Calculated properties

SevenNet-l3i5 (machine-learned potential) gives BaCdPt₂In (F222) a compression modulus of 74 GPa.